Simulation summary

HSE06 hybrid DFT gives the carbon–sulfur complex (C_N–S_N) in B1 N1 (space group No. 216) (charge +1, spin 1/2, about Cs symmetry, nucleus: B with 4 N at 1.56 to 1.58 Å, 3.97 Å from the atom with the most spin) (remark: in a test radical the isotropic part was over 25% off the all-electron value) a smallest-magnitude principal value of the ¹¹B hyperfine tensor of 1.11 MHz, a middle ¹¹B hyperfine tensor eigenvalue (ordered by magnitude) of 1.28 MHz, a ¹¹B hyperfine tensor eigenvalue of largest magnitude of 7.46 MHz and a part of the ¹¹B hyperfine constant a_iso due to core-electron spin polarization of -1.65 MHz.